DFT results

HSE06 hybrid DFT gives a neutral iron vacancy in Ti<sub>4</sub>FeZn in No. 123 (24-atom cell, from the pure elements) (remark: doubtful: it includes the strain energy of another functional's geometry) a defect formation energy of 1.11 eV.
r2SCAN meta-GGA gives a neutral iridium-on-iron antisite (site 2 of 3) in VFe<sub>6</sub>Ir in No. 123 (32-atom cell, from the pure elements) (remark: doubtful) a defect formation energy of -0.65 eV.
r2SCAN+D3(BJ)-ATM predicts that a neutral hydrogen interstitial in SnSSe in No. 160 (24-atom cell, from the pure elements) (remark: doubtful: it includes the strain energy of another functional's geometry) has a defect formation energy of 0.48 eV.
HSE06 hybrid DFT predicts that a neutral Li vacancy (site 1 of 3) in Li3LaAt6 in C2 (30-atom cell, from the pure elements) (remark: doubtful: it includes the strain energy of another functional's geometry) has a defect formation energy of 3.45 eV.
r2SCAN meta-GGA predicts that a neutral gold-on-silver antisite (site 1 of 2) in PdAuAg<sub>6</sub> in No. 187 (24-atom cell, from the pure elements) has a defect formation energy of -0.14 eV.
HSE06 hybrid DFT predicts that a neutral palladium vacancy (site 5 of 5) in Y<sub>3</sub>Pd<sub>12</sub>Bi in No. 123 (32-atom cell, from the pure elements) (remark: doubtful: it includes the strain energy of another functional's geometry) has a defect formation energy of 1.49 eV.
HSE06 hybrid DFT predicts that a neutral antimony vacancy in filled skutterudite BaOs<sub>4</sub>Sb<sub>12</sub> (34-atom cell, from the pure elements) (remark: doubtful: it includes the strain energy of another functional's geometry) has a defect formation energy of 2.56 eV.
DFT (PBEsol) predicts that a neutral palladium vacancy in LaPdNiSb<sub>2</sub> in No. 129 (30-atom cell, from the pure elements) has a defect formation energy of 1.18 eV.